Al3Ag4(010) surface (Cm), 5.9-Å-thick slab | HISS | mean density of states in a window of roughly ±0.2 eV centred on EF: 0.291 states/eV per atom
CuIrB(010) surface (Fdd2), 9.9-Å-thick slab | r²SCAN | mean density of states in a window of roughly ±0.2 eV centred on EF: 0.277 states/eV per atom
YZr4N4 (I4/m), (001) surface, 6.8 Å film | HSE | mean density of states in a window of roughly ±0.2 eV centred on EF: 0.243 states/eV per atom
Co4Fe, (0001)-oriented film, ≈8-Å-thick layer, film plane {111} in the underlying cubic frame, outermost Co exchanged for Ni | r²SCAN | mean density of states in a window of roughly ±0.2 eV centred on EF: 0.880 states/eV per atom | electron spin polarization in an energy window around EF: -61.96 % | maximum spin magnetic moment on a single atom: 2.893 Bohr magnetons
VTiC(100) surface (I-4m2), 8.2-Å-thick slab | rMS-RPBEl | mean density of states in a window of roughly ±0.2 eV centred on EF: 0.656 states/eV per atom
BiNb5(100) surface (Cmmm), 4.6-Å-thick slab | AM05 (remark: doubtful) | mean density of states in a window of roughly ±0.2 eV centred on EF: 0.851 states/eV per atom
MoW2Ge2Si4(110) surface (I4mm), 9.1-Å-thick slab | GGA-PBEsol | mean density of states in a window of roughly ±0.2 eV centred on EF: 0.565 states/eV per atom
Sn4Pt (P4/nbm) | r²SCAN (remark: doubtful) | mean density of states in a window of roughly ±0.2 eV centred on EF: 0.408 states/eV per atom
AlCuNb(100) surface (I4mm), 5.7-Å-thick slab | GGA-PBEsol | mean density of states in a window of roughly ±0.2 eV centred on EF: 0.560 states/eV per atom
W4TaTi3(100) surface (Cmm2), 4.7-Å-thick slab | optB88-vdW | mean density of states in a window of roughly ±0.2 eV centred on EF: 1.222 states/eV per atom
CuRu3Ta2Ti2(11-20) surface (R3m), 4.4-Å-thick slab | HSE | mean density of states in a window of roughly ±0.2 eV centred on EF: 0.749 states/eV per atom
Cu3Sr(11-20) surface (P6_3/mmc), 10.4-Å-thick slab | HSE (remark: doubtful) | mean density of states in a window of roughly ±0.2 eV centred on EF: 0.449 states/eV per atom
ZnCa3Sr(010) surface (Cm), 6.2-Å-thick slab | HSE12s | mean density of states in a window of roughly ±0.2 eV centred on EF: 1.031 states/eV per atom
MoNbHf2C4(11-20) surface (R3m), 8.0-Å-thick slab | AM05 | mean density of states in a window of roughly ±0.2 eV centred on EF: 0.360 states/eV per atom
TaTi8(110) surface (I4/mmm), 18.4-Å-thick slab | r²SCAN | mean density of states in a window of roughly ±0.2 eV centred on EF: 1.738 states/eV per atom
MoCS(010) surface (Cmc2_1), 10.1-Å-thick slab | r²SCAN | mean density of states in a window of roughly ±0.2 eV centred on EF: 0.290 states/eV per atom
Nb2CrMn (Fm-3m), (110) surface, 10.8 Å film | DFT-LDA | mean density of states in a window of roughly ±0.2 eV centred on EF: 1.022 states/eV per atom | electron spin polarization in an energy window around EF: 1.28 % | maximum spin magnetic moment on a single atom: 1.690 Bohr magnetons
V3Ti2Si4(010) surface (P2_1/c), 12.8-Å-thick slab | DFT-LDA | mean density of states in a window of roughly ±0.2 eV centred on EF: 0.680 states/eV per atom
Sn2Pd6Si (P-62m) | OFR2 | mean density of states in a window of roughly ±0.2 eV centred on EF: 0.242 states/eV per atom
CoCu3 (C2/m), (010) surface, 7.4 Å film | HSE | mean density of states in a window of roughly ±0.2 eV centred on EF: 0.299 states/eV per atom | electron spin polarization in an energy window around EF: -3.99 % | maximum spin magnetic moment on a single atom: 2.025 Bohr magnetons
BaNiGa3 (I4mm), (100) surface, 6.6 Å film | HSE | mean density of states in a window of roughly ±0.2 eV centred on EF: 0.566 states/eV per atom
ScHfCu (I4mm), (110) surface, 11.1 Å film | r²SCAN | mean density of states in a window of roughly ±0.2 eV centred on EF: 1.012 states/eV per atom
HfScN2(11-20) surface (R-3m), 6.3-Å-thick slab | r2SCAN+SOC (remark: doubtful) | mean density of states in a window of roughly ±0.2 eV centred on EF: 0.626 states/eV per atom
WNbTa2C2(11-20) surface (P3m1), 4.6-Å-thick slab | DFT-LDA | mean density of states in a window of roughly ±0.2 eV centred on EF: 0.811 states/eV per atom